DFT results

According to r²SCAN, WSi₂ (C11b), (112)[1-10] symmetric tilt GB, Ru on Si site (replacing the most tightly squeezed silicon atom, one solute atom for every 0.82 nm²) (remark: not checked against measurements) has a segregation energy from a substitutional site in bulk WSi2 (negative if bound) of -0.34 eV.